DFT results

PBE0-D3(BJ)//ωB97X-D3(BJ) run on RuF4···HF complex in the exit channel of the gas-phase abstraction reaction between RuF5 and atomic hydrogen, quintet (remark: not checked against measurements) finished: H − H(separated reactants) at 298 K = -340.3 kJ mol⁻¹
PW6B95-D3(BJ)//ωB97X-D3(BJ) run on the reactant complex of the gas-phase reaction C6H5NH2 + Si(OCH3)(OSiH3)3 → Si(OH)(OSiH3)3 + C6H5NHCH3, singlet; second reactant: a molecular model of a methoxy group; surface modeled: silica (remark: not checked against measurements) finished: H − H(separated reactants) at 298 K = -35.6 kJ mol⁻¹
PW6B95-D3(BJ)//ωB97X-D3(BJ) run on intermediate of the gas-phase reaction MoOF4 + Si(NH2)3 → MoF4 + Si(O)(NH2)3, doublet, with both the old and the new bonds; second reactant: a molecular model of a K centre, which is a threefold Si with an unpaired electron; surface modeled: silicon nitride (remark: not checked against measurements) finished: H − H(separated reactants) at 298 K = -301.1 kJ mol⁻¹
PBE0-D3(BJ)//ωB97X-D3(BJ) run on the reactant complex of the gas-phase ligand exchange MoCl4 + SiH2Cl2 → MoHCl3 + SiHCl3, triplet (remark: not checked against measurements) finished: H − H(separated reactants) at 298 K = -15.6 kJ mol⁻¹
r2SCAN-D4//ωB97X-D3(BJ) run on the reactant complex of the gas-phase protolysis SiH3N(CH3)2 + HCOOH → SiH3OCHO + HN(CH3)2, singlet (remark: not checked against measurements) finished: H − H(separated reactants) at 298 K = -43.7 kJ mol⁻¹
PW6B95-D3(BJ)//ωB97X-D3(BJ) run on reactant complex of the gas-phase ligand exchange Si(CH3)3(N(CH3)2) + BH3 → SiH(CH3)2(N(CH3)2) + BH2CH3, singlet (remark: not checked against measurements) finished: H − H(separated reactants) at 298 K = -141.4 kJ mol⁻¹
PBE0-D3(BJ)//ωB97X-D3(BJ) run on the reactant complex of the gas-phase reaction HF + Si(O)(OSiH3)2 → SiF(OH)(OSiH3)2, singlet; second reactant: a molecular model of a silanone, which is an Si=O; surface modeled: silica (remark: not checked against measurements) finished: H − H(separated reactants) at 298 K = -57.9 kJ mol⁻¹
PBE0-D3(BJ)//ωB97X-D3(BJ) run on reactant complex of the gas-phase ligand exchange MoH2Cp2 + Al(CH3)3 → MoH2(CH3)Cp + Al(CH3)2Cp, singlet (remark: not checked against measurements) finished: H − H(separated reactants) at 298 K = -74.1 kJ mol⁻¹
r2SCAN-D4//ωB97X-D3(BJ) run on the reactant complex of the gas-phase abstraction Rh(acac)(cod) + OH → Rh(CH3C(O)CHC(CH2)O)(cod) + H2O, doublet; acac: acetylacetonate, cod: 1,5-cyclooctadiene (remark: not checked against measurements) finished: H − H(separated reactants) at 298 K = -151.2 kJ mol⁻¹
ωB97M-V//ωB97X-D3(BJ) run on reactant complex of the gas-phase oxidative addition Ir(acac)(CO) + CH3CH2I → Ir(C2H5)(acac)I(CO), singlet; acac: acetylacetonate (remark: not checked against measurements) finished: H − H(separated reactants) at 298 K = -145.8 kJ mol⁻¹
PBE0-D3(BJ)//ωB97X-D3(BJ) run on reactant complex of the gas-phase abstraction Ru(dmbd)(CO)3 + CH3 → Ru(CH3C(CH2)C(CH2)CH2)(CO)3 + CH4, doublet; dmbd: 2,3-dimethylbutadiene (remark: not checked against measurements) finished: H − H(separated reactants) at 298 K = -6.1 kJ mol⁻¹
r2SCAN-D4//ωB97X-D3(BJ) run on reactant complex (RC) for the ligand-exchange reaction WO2Cl2 + Al(CH3)3 → WO2(CH3)Cl + Al(CH3)2Cl in the gas phase, singlet (remark: not checked against measurements) finished: H − H(separated reactants) at 298 K = -63.4 kJ mol⁻¹